Relaxed structures from a DFT study of these cases:
- an O vacancy with added 2 F near the interface of SiO2 on Si(001) (model 3)
- an O vacancy near the interface of SiO2 on Si(001) (model 3)

They can include metastable forms and reference structures, such as a clean host or a free molecule. Learned potentials proposed many of the starting structures, and made any amorphous part.

A periodic cell (F2H6O68Si133), relaxed in r2SCAN:
209
Lattice="10.8886 0 0 0 10.8886 0 0.5359 0.1607 30.0152" pbc="T T T"
O 8.325 2.702 0.241
O 2.817 8.19 0.152
Si 4.402 4.1 0.627
Si 1.664 7.096 0.604
Si 3.934 9.314 0.628
Si 1.292 1.284 0.713
Si 9.145 9.098 0.742
Si 7.253 1.56 0.769
Si 9.44 3.772 0.826
Si 7.454 7.378 0.764
Si 2.826 5.407 1.848
Si 5.581 8.21 1.944
Si 2.834 0.035 1.971
Si 8.327 5.518 1.961
Si 0.096 8.204 1.965
Si 5.678 2.768 2.053
Si 8.305 10.843 2.095
Si 0.049 2.617 2.174
Si 4.231 1.386 3.33
Si 1.493 4.086 3.323
Si 4.225 6.762 3.264
Si 1.458 9.568 3.345
Si 6.986 4.164 3.394
Si 9.716 6.789 3.373
Si 6.845 9.566 3.411
Si 9.634 1.267 3.519
Si 2.855 8.156 4.636
Si 2.861 2.739 4.696
Si 0.164 5.435 4.735
Si 5.564 5.469 4.723
Si 8.284 8.166 4.692
Si 5.536 0.043 4.768
Si 8.295 2.74 4.758
Si 0.15 10.847 4.817
Si 1.508 1.377 6.095
Si 6.919 1.397 6.114
Si 4.215 4.096 6.08
Si 9.683 4.079 6.1
Si 1.518 6.821 6.064
Si 6.934 6.824 6.085
Si 4.176 9.521 6.065
Si 9.636 9.495 6.111
Si 8.301 5.444 7.435
Si 2.861 5.464 7.44
Si 0.134 8.149 7.446
Si 5.561 8.189 7.437
Si 2.844 10.889 7.449
Si 8.292 10.899 7.449
Si 0.141 2.72 7.465
Si 5.568 2.751 7.465
Si 4.205 1.376 8.798
Si 9.654 1.361 8.828
Si 1.509 4.088 8.802
Si 6.949 4.098 8.826
Si 4.212 6.825 8.816
Si 9.667 6.788 8.802
Si 1.476 9.533 8.812
Si 6.915 9.555 8.806
Si 8.282 8.159 10.123
Si 2.873 2.742 10.172
Si 8.294 2.722 10.201
Si 11.028 5.423 10.158
Si 5.579 5.461 10.17
Si 2.848 8.193 10.182
Si 5.56 10.932 10.166
Si 11.02 10.892 10.187
Si 1.523 1.378 11.526
Si 9.69 4.073 11.548
Si 1.504 6.775 11.513
Si 6.931 6.826 11.523
Si 9.616 9.511 11.491
Si 4.208 9.589 11.536
Si 6.879 1.398 11.573
Si 4.247 4.092 11.552
Si 10.958 8.1 12.806
Si 8.221 10.847 12.842
Si 2.887 0.075 12.936
Si 11.08 2.721 12.904
Si 8.272 5.421 12.858
Si 2.91 5.463 12.9
Si 5.583 8.231 12.863
Si 5.556 2.775 13.015
Si 9.604 1.321 14.105
Si 1.452 9.477 14.059
Si 9.585 6.782 14.214
Si 4.263 6.891 14.243
Si 1.592 4.09 14.275
Si 6.888 9.546 14.314
Si 4.2 1.431 14.445
Si 6.966 4.163 14.36
Si 10.931 10.743 15.366
Si 10.972 5.412 15.482
Si 2.809 8.255 15.487
Si 8.354 2.661 15.576
Si 8.268 8.13 15.62
Si 5.747 5.758 15.688
Si 5.601 10.943 15.766
Si 3.062 3.01 15.864
O 1.086 0.875 16.12
Si 1.542 6.728 16.709
Si 10.11 3.659 16.759
Si 9.495 9.639 16.844
Si 4.021 9.626 16.927
Si 7.379 1.084 17.046
Si 4.62 4.304 17.016
F 2.632 5.609 17.083
Si 0.798 2.005 17.246
O 2.304 2.621 17.317
Si 6.953 7.079 17.278
O 8.421 10.759 17.316
O 5.828 3.28 17.46
H 3.121 10.526 17.704
H 9.783 4.079 18.131
O 1.06 7.241 18.167
O 10 8.967 18.251
Si 5.42 8.501 18.388
O 11.126 1.214 18.542
F 4.265 4.819 18.498
O 7.317 1.711 18.575
Si 6.66 3.164 18.851
O 7.722 4.381 19.024
O 9.599 6.417 19.008
Si 10.631 7.67 18.985
Si 8.031 5.977 19.167
O 6.057 9.776 19.235
O 4.776 7.511 19.533
Si 10.902 1.229 20.14
O 5.747 3.15 20.163
O 11.101 8.111 20.465
O 4.701 0.784 20.647
O 9.331 1.167 20.555
O 0.655 2.604 20.656
O 7.703 6.357 20.723
Si 5.677 10.388 20.695
O 0.708 10.77 20.737
O 3.238 2.93 20.961
Si 4.718 2.34 21.103
Si 4.556 7.673 21.133
O 1.592 4.961 21.378
Si 10.957 9.429 21.394
O 7.039 10.867 21.402
Si 1.781 3.34 21.539
O 3.031 7.269 21.478
O 4.905 9.215 21.517
Si 8.604 0.205 21.644
O 9.365 9.665 21.614
O 5.508 6.701 22
Si 7.002 6.122 22.169
Si 2.325 6.07 22.301
O 5.265 2.514 22.621
O 6.986 4.552 22.59
O 0.796 9.177 22.806
O 1.533 2.819 23.045
O 8.787 0.873 23.095
O 3.466 5.238 23.094
O 1.335 6.687 23.414
O 7.708 6.95 23.371
Si 6.209 3.47 23.525
H 1.974 3.239 23.791
Si 0.665 8.052 23.956
O 10.017 7.738 24.25
O 7.209 2.531 24.375
Si 8.087 1.178 24.508
O 5.32 4.288 24.606
Si 3.923 5.088 24.625
Si 8.584 7.206 24.706
O 7.162 10.791 24.938
O 2.74 4.193 25.295
O 4.078 6.532 25.32
O 1.354 8.582 25.3
O 8.731 5.803 25.52
O 9.29 1.431 25.557
O 7.956 8.352 25.675
O 5.434 8.806 25.725
Si 6.877 9.536 25.931
H 2.84 10.558 25.854
O 0.756 2.675 26.151
Si 4.547 7.629 26.419
Si 2.149 9.406 26.441
Si 2.035 3.553 26.601
Si 10.157 2.226 26.654
O 9.369 3.607 27.002
Si 8.98 5.184 26.997
O 3.246 8.356 27.056
O 3.127 2.607 27.321
O 5.306 4.137 27.408
O 6.927 10.154 27.435
O 5.407 6.816 27.537
O 1.634 4.769 27.579
O 1.109 9.945 27.562
O 5.382 1.431 27.731
O 10.193 6.029 27.694
O 7.614 5.355 27.836
O 10.369 1.183 27.885
Si 4.577 2.805 28.002
Si 6.03 5.428 28.1
Si 6.154 0.217 28.492
Si 0.588 5.518 28.553
Si 11.035 10.757 28.578
O 9.921 9.736 29.18
O 1.389 6.715 29.287
H 7.698 7.305 29.347
O 5.091 10.188 29.303
O 7.215 0.916 29.483
O 4.419 3.1 29.59
O 10.917 4.438 29.609
H 2.346 2.383 29.73
O 5.769 5.34 29.704
O 0.966 0.325 29.892

A periodic cell (F2H6O68Si133), relaxed in r2SCAN:
209
Lattice="10.8886 0 0 0 10.8886 0 0.5359 0.1607 30.0152" pbc="T T T"
O 2.817 8.192 0.146
O 8.325 2.706 0.238
Si 4.401 4.108 0.632
Si 1.661 7.102 0.6
Si 3.936 9.314 0.621
Si 1.291 1.284 0.71
Si 9.143 9.098 0.737
Si 7.253 1.566 0.767
Si 9.44 3.775 0.825
Si 7.456 7.378 0.758
Si 2.822 5.412 1.843
Si 5.582 8.209 1.934
Si 2.837 0.036 1.962
Si 8.33 5.521 1.956
Si 0.095 8.209 1.961
Si 5.681 2.773 2.05
Si 8.305 10.845 2.088
Si 0.052 2.62 2.168
Si 4.234 1.386 3.321
Si 1.494 4.087 3.316
Si 4.228 6.763 3.254
Si 1.463 9.569 3.337
Si 6.993 4.166 3.388
Si 9.72 6.79 3.368
Si 6.846 9.565 3.401
Si 9.638 1.266 3.509
Si 2.859 8.155 4.625
Si 2.863 2.738 4.684
Si 8.3 2.739 4.747
Si 0.168 5.434 4.729
Si 5.568 5.469 4.712
Si 8.286 8.167 4.681
Si 5.538 0.041 4.756
Si 0.153 10.847 4.807
Si 1.511 1.376 6.084
Si 6.923 1.394 6.097
Si 4.221 4.092 6.063
Si 9.687 4.076 6.09
Si 1.527 6.816 6.054
Si 6.937 6.823 6.074
Si 4.181 9.518 6.054
Si 9.638 9.495 6.099
Si 5.571 2.745 7.445
Si 8.304 5.441 7.42
Si 2.874 5.457 7.427
Si 0.138 8.145 7.427
Si 5.566 8.186 7.426
Si 2.846 10.884 7.433
Si 8.294 10.901 7.435
Si 0.146 2.717 7.455
Si 4.212 1.367 8.776
Si 9.655 1.36 8.816
Si 1.523 4.081 8.785
Si 6.949 4.092 8.802
Si 4.224 6.818 8.808
Si 9.676 6.783 8.782
Si 1.477 9.525 8.793
Si 6.92 9.553 8.791
Si 11.048 5.424 10.133
Si 8.294 8.158 10.099
Si 5.558 10.925 10.149
Si 2.881 2.726 10.151
Si 8.291 2.726 10.181
Si 5.596 5.454 10.16
Si 2.847 8.182 10.161
Si 11.018 10.879 10.167
Si 1.528 1.353 11.499
Si 6.878 1.395 11.546
Si 4.252 4.079 11.525
Si 9.703 4.082 11.508
Si 1.505 6.776 11.508
Si 6.964 6.822 11.504
Si 9.624 9.497 11.482
Si 4.201 9.573 11.512
Si 11.066 2.7 12.845
Si 8.358 5.47 12.848
Si 10.965 8.098 12.824
Si 5.584 8.208 12.819
Si 8.215 10.833 12.81
Si 2.911 5.446 12.876
Si 2.862 10.919 12.922
Si 5.562 2.773 12.986
Si 9.626 1.289 14.057
Si 1.446 9.441 14.118
Si 1.533 4.087 14.212
Si 4.279 6.868 14.21
Si 7.045 4.181 14.265
Si 9.643 6.809 14.304
Si 6.882 9.517 14.265
Si 4.166 1.397 14.381
Si 10.903 10.741 15.398
Si 8.403 2.657 15.494
Si 2.833 8.18 15.508
Si 11.052 5.401 15.567
Si 5.824 5.779 15.615
Si 8.257 8.188 15.656
Si 5.59 10.902 15.684
Si 2.94 2.978 15.757
O 1.053 0.908 16.114
F 5.726 2.845 16.199
Si 4.739 4.09 16.657
Si 10.079 3.655 16.77
Si 1.681 6.644 16.846
Si 4.015 9.625 16.893
Si 9.405 9.755 16.92
Si 7.286 1.167 16.953
Si 0.773 2.022 17.261
O 2.266 2.675 17.269
Si 6.916 7.115 17.285
O 8.366 10.912 17.437
F 2.827 5.672 17.451
H 3.09 10.55 17.609
H 9.649 4.059 18.119
O 1.017 7.301 18.169
O 6.867 1.967 18.33
O 5.075 4.024 18.252
O 9.927 9.021 18.293
Si 5.37 8.526 18.401
O 11.167 1.203 18.564
Si 6.376 3.365 18.985
O 7.602 4.437 19.015
O 9.559 6.444 18.992
Si 10.581 7.71 18.988
Si 7.988 6.016 19.179
O 5.974 9.808 19.26
O 4.746 7.506 19.538
Si 10.91 1.224 20.155
O 9.324 1.162 20.526
O 5.88 3.075 20.476
O 11.043 8.126 20.479
O 0.672 2.59 20.685
O 4.661 0.763 20.813
O 7.713 6.351 20.76
Si 5.651 10.377 20.75
O 0.704 10.768 20.769
O 3.266 2.94 21.047
Si 4.547 7.646 21.146
Si 4.72 2.311 21.293
O 1.59 4.947 21.407
Si 10.945 9.435 21.43
O 7.041 10.856 21.394
O 3.018 7.254 21.494
Si 1.785 3.329 21.583
O 4.923 9.171 21.563
Si 8.594 0.241 21.654
O 9.367 9.708 21.697
O 5.489 6.644 21.984
Si 6.992 6.101 22.197
Si 2.321 6.057 22.329
O 6.982 4.54 22.656
O 5.197 2.5 22.833
O 0.812 9.157 22.822
O 8.734 0.98 23.075
O 1.512 2.815 23.087
O 3.468 5.235 23.123
O 1.331 6.669 23.443
O 7.67 6.961 23.392
Si 6.203 3.494 23.634
H 1.972 3.221 23.83
Si 0.657 8.037 23.974
O 10.001 7.729 24.234
Si 8.086 1.207 24.528
O 7.21 2.568 24.492
O 5.343 4.377 24.685
Si 3.915 5.118 24.661
Si 8.571 7.209 24.712
O 7.181 10.796 24.928
O 2.747 4.196 25.317
O 4.025 6.576 25.336
O 1.327 8.56 25.331
O 8.721 5.804 25.521
O 9.317 1.417 25.555
O 7.962 8.36 25.686
O 5.441 8.819 25.725
H 2.8 10.565 25.809
Si 6.885 9.547 25.929
O 0.756 2.683 26.167
Si 4.539 7.657 26.429
Si 2.134 9.42 26.438
Si 2.035 3.559 26.619
Si 10.157 2.23 26.662
O 9.356 3.605 26.997
Si 8.969 5.184 26.997
O 3.252 8.406 27.07
O 3.119 2.606 27.341
O 5.292 4.144 27.423
O 6.933 10.172 27.429
O 5.397 6.825 27.534
O 1.637 4.781 27.588
O 1.106 9.972 27.562
O 5.379 1.438 27.734
O 10.185 6.027 27.693
O 7.603 5.358 27.836
O 10.36 1.197 27.902
Si 4.572 2.809 28.016
Si 6.019 5.438 28.102
Si 6.154 0.224 28.491
Si 0.581 5.527 28.554
Si 11.026 10.766 28.584
O 9.916 9.735 29.174
O 1.377 6.728 29.285
H 7.703 7.305 29.339
O 5.096 10.186 29.296
O 7.215 0.922 29.483
O 4.419 3.1 29.604
O 10.917 4.442 29.608
H 2.339 2.373 29.715
O 5.761 5.353 29.707
O 0.951 0.322 29.906

A periodic cell (F2H6O68Si133, charge +1, net moment 1 μB), relaxed in r2SCAN:
209
Lattice="10.8886 0 0 0 10.8886 0 0.5359 0.1607 30.0152" pbc="T T T"
O 2.815 8.189 0.147
O 8.325 2.701 0.245
Si 4.401 4.102 0.633
Si 1.659 7.098 0.596
Si 3.935 9.312 0.616
Si 1.283 1.29 0.717
Si 9.14 9.092 0.737
Si 7.253 1.56 0.768
Si 9.438 3.773 0.826
Si 7.453 7.372 0.761
Si 2.819 5.407 1.841
Si 5.579 8.205 1.935
Si 2.832 0.031 1.96
Si 8.326 5.515 1.962
Si 0.092 8.202 1.961
Si 5.679 2.765 2.053
Si 8.303 10.838 2.089
Si 0.049 2.624 2.177
Si 4.23 1.379 3.321
Si 1.494 4.088 3.321
Si 4.224 6.757 3.253
Si 1.459 9.562 3.336
Si 6.987 4.159 3.392
Si 9.719 6.785 3.371
Si 6.844 9.56 3.402
Si 9.635 1.261 3.509
Si 2.855 8.147 4.624
Si 2.86 2.732 4.686
Si 8.295 2.73 4.749
Si 0.166 5.43 4.734
Si 5.561 5.463 4.713
Si 8.282 8.161 4.683
Si 5.534 0.034 4.758
Si 0.148 10.84 4.807
Si 1.506 1.368 6.082
Si 6.919 1.385 6.102
Si 4.215 4.087 6.068
Si 9.683 4.066 6.088
Si 1.526 6.811 6.061
Si 6.933 6.815 6.073
Si 4.176 9.508 6.052
Si 9.634 9.488 6.102
Si 5.566 2.739 7.448
Si 2.869 5.45 7.439
Si 8.299 5.43 7.416
Si 0.133 8.138 7.429
Si 5.56 8.176 7.425
Si 2.84 10.873 7.428
Si 8.289 10.89 7.443
Si 0.139 2.705 7.454
Si 4.201 1.358 8.771
Si 9.654 1.35 8.822
Si 1.506 4.072 8.788
Si 6.948 4.083 8.804
Si 4.228 6.809 8.817
Si 9.669 6.771 8.778
Si 1.474 9.517 8.793
Si 6.91 9.539 8.794
Si 2.867 2.712 10.145
Si 11.028 5.412 10.14
Si 8.285 8.137 10.097
Si 5.547 10.918 10.144
Si 8.291 2.72 10.185
Si 5.605 5.444 10.171
Si 2.843 8.175 10.162
Si 11.013 10.863 10.173
Si 1.515 1.348 11.504
Si 6.88 1.38 11.536
Si 4.24 4.066 11.509
Si 9.684 4.078 11.535
Si 1.497 6.765 11.499
Si 6.978 6.803 11.531
Si 9.611 9.473 11.475
Si 4.194 9.571 11.514
Si 10.953 8.075 12.814
Si 5.592 8.214 12.81
Si 8.208 10.814 12.798
Si 11.05 2.69 12.855
Si 2.909 5.436 12.856
Si 8.353 5.449 12.923
Si 2.854 10.916 12.927
Si 5.553 2.759 12.963
Si 9.591 1.28 14.056
Si 1.408 9.439 14.099
Si 1.575 4.046 14.199
Si 4.269 6.864 14.178
Si 6.97 4.141 14.304
Si 6.885 9.511 14.271
Si 4.218 1.374 14.369
Si 9.68 6.805 14.358
Si 2.828 8.192 15.424
Si 10.888 10.747 15.394
Si 8.314 2.611 15.487
Si 11.079 5.311 15.581
Si 5.827 5.806 15.611
Si 3.013 2.924 15.714
Si 8.27 8.195 15.671
Si 5.557 10.864 15.704
O 1.077 0.874 16.11
Si 10.027 3.555 16.73
Si 4.407 4.473 16.713
Si 7.241 1.122 16.941
Si 3.943 9.585 16.887
Si 9.414 9.765 16.926
O 2.313 2.644 17.215
Si 0.805 1.997 17.252
Si 6.915 7.142 17.286
F 3.103 5.682 17.419
O 8.348 10.907 17.445
Si 1.387 5.858 17.499
H 3.024 10.516 17.596
O 5.041 3.961 18.095
H 9.597 4 18.065
O 6.777 1.987 18.249
O 1.068 7.255 18.219
O 10 9.035 18.276
Si 5.338 8.53 18.39
O 0.344 1.22 18.585
F 1.196 4.735 18.603
Si 6.333 3.389 18.912
O 7.549 4.464 18.928
O 9.566 6.462 18.953
Si 10.6 7.725 19.013
Si 7.988 6.028 19.161
O 5.936 9.824 19.222
O 4.736 7.496 19.523
Si 10.917 1.228 20.173
O 5.805 3.144 20.392
O 9.319 1.142 20.488
O 11.043 8.134 20.501
O 0.636 2.595 20.739
O 7.733 6.327 20.742
Si 5.632 10.395 20.722
O 4.664 0.796 20.766
O 0.705 10.77 20.785
O 3.233 2.955 21.026
Si 4.541 7.651 21.139
Si 4.697 2.342 21.257
O 7.037 10.85 21.346
O 1.566 4.951 21.472
O 3.02 7.236 21.482
O 4.894 9.19 21.524
Si 10.943 9.445 21.459
Si 8.585 0.238 21.633
Si 1.766 3.332 21.619
O 9.36 9.706 21.695
O 5.514 6.67 21.961
Si 7.006 6.104 22.191
Si 2.332 6.061 22.364
O 6.981 4.542 22.635
O 5.212 2.517 22.781
O 0.809 9.166 22.845
O 8.718 0.987 23.046
O 1.546 2.788 23.117
O 3.497 5.244 23.13
O 7.692 6.961 23.376
O 1.375 6.698 23.486
Si 6.207 3.494 23.618
H 1.989 3.21 23.863
Si 0.666 8.05 24.008
O 10.014 7.713 24.24
Si 8.089 1.203 24.513
O 7.207 2.56 24.47
O 5.35 4.361 24.681
Si 3.927 5.113 24.675
Si 8.577 7.203 24.714
O 7.189 10.79 24.914
O 2.752 4.192 25.318
O 4.043 6.568 25.349
O 1.316 8.592 25.362
O 9.327 1.418 25.526
O 8.711 5.797 25.519
O 7.966 8.359 25.677
O 5.446 8.817 25.724
H 2.82 10.575 25.84
Si 6.889 9.547 25.924
O 0.759 2.681 26.164
Si 4.55 7.657 26.439
Si 2.148 9.432 26.467
Si 10.157 2.224 26.649
Si 2.037 3.554 26.622
O 9.352 3.595 26.987
Si 8.967 5.174 26.995
O 3.262 8.402 27.079
O 3.121 2.601 27.342
O 5.285 4.148 27.426
O 6.939 10.176 27.422
O 5.41 6.829 27.545
O 1.638 4.776 27.591
O 1.132 9.981 27.601
O 5.384 1.439 27.735
O 10.185 6.018 27.685
O 7.605 5.347 27.841
O 10.35 1.185 27.886
Si 4.572 2.807 28.016
Si 6.023 5.435 28.108
Si 6.157 0.222 28.488
Si 0.579 5.522 28.552
Si 11.02 10.77 28.594
O 9.912 9.73 29.176
O 1.373 6.725 29.285
H 7.702 7.293 29.343
O 5.099 10.181 29.292
O 7.215 0.915 29.486
O 4.419 3.094 29.606
O 10.912 4.443 29.611
H 2.338 2.373 29.72
O 5.764 5.347 29.714
O 0.914 0.344 29.928

A periodic cell (F2H6O68Si133, charge +2), relaxed in r2SCAN:
209
Lattice="10.8886 0 0 0 10.8886 0 0.5359 0.1607 30.0152" pbc="T T T"
O 2.807 8.204 0.141
O 8.311 2.71 0.243
Si 4.409 4.115 0.624
Si 1.653 7.113 0.594
Si 3.933 9.324 0.598
Si 1.278 1.303 0.707
Si 9.137 9.103 0.74
Si 7.248 1.562 0.769
Si 9.419 3.783 0.828
Si 7.444 7.385 0.76
Si 2.816 5.419 1.833
Si 2.827 0.045 1.947
Si 5.567 8.218 1.932
Si 8.306 5.526 1.963
Si 0.086 8.215 1.966
Si 5.672 2.774 2.053
Si 8.298 10.849 2.097
Si 10.921 2.628 2.172
Si 4.214 1.393 3.317
Si 1.476 4.101 3.308
Si 4.207 6.772 3.254
Si 1.45 9.585 3.334
Si 6.969 4.173 3.399
Si 9.699 6.799 3.367
Si 6.828 9.574 3.4
Si 9.622 1.278 3.519
Si 2.836 8.165 4.626
Si 2.837 2.745 4.677
Si 0.143 5.442 4.724
Si 5.536 5.475 4.72
Si 8.261 8.173 4.681
Si 5.514 0.048 4.755
Si 8.277 2.747 4.758
Si 0.138 10.858 4.814
Si 1.492 1.392 6.092
Si 6.893 1.399 6.102
Si 4.178 4.097 6.069
Si 9.661 4.092 6.096
Si 1.49 6.83 6.051
Si 6.907 6.833 6.076
Si 4.156 9.528 6.057
Si 9.612 9.504 6.097
Si 5.529 2.746 7.447
Si 2.821 5.465 7.429
Si 8.27 5.454 7.427
Si 5.536 8.194 7.432
Si 10.988 8.151 7.43
Si 2.823 10.893 7.441
Si 8.262 10.9 7.437
Si 11.008 2.735 7.462
Si 4.187 1.367 8.802
Si 9.624 1.37 8.804
Si 1.465 4.113 8.816
Si 6.898 4.102 8.794
Si 4.178 6.821 8.796
Si 9.624 6.808 8.799
Si 1.444 9.532 8.787
Si 6.894 9.552 8.805
Si 8.245 8.163 10.146
Si 2.848 2.749 10.152
Si 8.237 2.724 10.153
Si 5.545 5.467 10.153
Si 10.965 5.454 10.174
Si 2.804 8.179 10.153
Si 5.543 10.915 10.178
Si 10.977 10.881 10.154
Si 1.478 1.375 11.469
Si 4.217 4.098 11.536
Si 9.557 4.11 11.512
Si 1.446 6.818 11.525
Si 6.877 6.82 11.537
Si 4.192 9.524 11.513
Si 9.585 9.532 11.503
Si 6.884 1.391 11.565
Si 10.953 2.715 12.765
Si 2.85 10.921 12.84
Si 8.17 5.428 12.923
Si 2.864 5.477 12.862
Si 5.532 8.178 12.915
Si 10.917 8.158 12.857
Si 8.21 10.853 12.887
Si 5.577 2.792 12.975
Si 9.599 1.378 14.138
Si 1.418 4.101 14.09
Si 1.45 9.543 14.116
Si 9.518 6.816 14.226
Si 4.297 1.304 14.284
Si 4.187 6.821 14.298
Si 6.863 9.527 14.322
Si 6.882 4.135 14.468
Si 2.568 2.451 15.312
Si 11.025 10.932 15.419
Si 10.926 5.434 15.453
Si 2.786 8.27 15.513
Si 8.38 2.688 15.662
Si 8.222 8.145 15.673
Si 5.434 5.511 15.848
Si 5.593 10.908 15.791
O 1.325 1.347 16.035
Si 1.487 6.741 16.686
Si 10.104 3.796 16.883
Si 9.525 9.712 16.896
O 2.7 2.993 17.021
F 2.592 5.551 16.977
Si 3.971 9.645 16.962
Si 7.359 1.092 17.069
Si 6.787 7.027 17.268
Si 0.998 2.356 17.385
Si 4.074 4.18 17.399
O 8.452 10.819 17.391
O 5.307 3.179 17.734
H 3.039 10.584 17.655
O 0.995 7.107 18.176
O 10.096 9.002 18.241
H 9.793 4.183 18.266
Si 5.344 8.5 18.424
O 0.668 1.354 18.581
O 7.169 1.756 18.552
O 7.516 4.4 18.832
F 3.679 4.691 18.845
Si 6.46 3.163 18.906
O 9.461 6.473 18.93
Si 10.589 7.641 18.99
Si 7.904 5.976 19.136
O 6.03 9.773 19.214
O 4.729 7.5 19.564
Si 11.054 1.212 20.17
O 5.761 3.181 20.332
O 9.45 1.113 20.41
O 11.075 8.06 20.461
O 4.742 0.782 20.689
O 7.667 6.238 20.715
Si 5.719 10.385 20.701
O 0.804 10.701 20.682
O 0.687 2.584 20.79
O 3.245 2.869 21.073
Si 4.733 2.309 21.241
Si 4.566 7.668 21.185
O 7.125 10.876 21.287
O 1.633 4.949 21.439
Si 11.008 9.393 21.395
O 3.043 7.278 21.54
O 4.973 9.206 21.532
Si 8.677 0.24 21.575
O 9.434 9.699 21.616
Si 1.813 3.339 21.675
O 5.523 6.679 22.01
Si 7.004 6.074 22.202
Si 2.361 6.063 22.372
O 6.979 4.516 22.642
O 5.281 2.453 22.748
O 0.855 9.134 22.79
O 8.798 0.982 22.991
O 3.513 5.223 23.133
O 1.55 2.842 23.175
O 7.749 6.936 23.343
O 1.37 6.668 23.481
Si 6.234 3.446 23.619
H 1.968 3.273 23.931
Si 0.691 8.047 23.986
O 10.034 7.742 24.232
O 7.26 2.523 24.443
Si 8.159 1.176 24.469
O 5.346 4.282 24.677
Si 3.955 5.095 24.68
Si 8.608 7.192 24.699
O 7.267 10.757 24.869
O 2.755 4.222 25.339
O 4.118 6.557 25.325
O 1.362 8.613 25.316
O 9.395 1.407 25.479
O 8.745 5.781 25.494
O 7.974 8.328 25.668
O 5.467 8.832 25.712
Si 6.923 9.542 25.904
H 2.846 10.589 25.869
O 0.783 2.693 26.175
Si 4.584 7.659 26.425
Si 2.17 9.43 26.458
Si 10.181 2.216 26.633
Si 2.059 3.56 26.645
O 9.353 3.576 26.967
Si 8.987 5.16 26.975
O 3.278 8.382 27.054
O 3.152 2.597 27.334
O 5.306 4.159 27.422
O 6.965 10.192 27.395
O 5.44 6.841 27.541
O 1.673 4.763 27.641
O 1.13 9.948 27.588
O 5.415 1.449 27.732
O 10.213 6.001 27.654
O 7.631 5.353 27.827
O 10.359 1.17 27.863
Si 4.6 2.814 28.011
Si 6.048 5.445 28.103
Si 6.176 0.219 28.474
Si 0.587 5.524 28.558
Si 11.031 10.759 28.578
O 9.919 9.736 29.182
O 1.36 6.742 29.29
H 7.696 7.309 29.342
O 5.111 10.174 29.27
O 7.224 0.897 29.495
O 4.434 3.102 29.601
O 10.895 4.463 29.621
H 2.337 2.408 29.73
O 5.785 5.354 29.711
O 0.94 0.349 29.899
